DFT results

## pyrite-type rhodium ditelluride
r2SCAN+rVV10 results
area-averaged γ of the equilibrium crystal shape (ECS): 0.73 J/m2
relative area of the most exposed facet family in the Wulff construction: 53 %
equilibrium morphology flatness: 1
elongation of the equilibrium morphology: 1
ECS sphericity: 0.93
formation energy ΔEf for a 5 nm crystallite: -0.323 eV/atom